Computed values

* threefold-coordinated oxygen vacancy adjacent to Nb and La in HfO2 at Δμ(O) = −4 eV: VASP (PBEsol, Makov-Payne) thermodynamic trap depth for the first electron 1.78 eV, photoionization energy of the first trapped electron 2.68 eV, binding energy E_bind 1.08 eV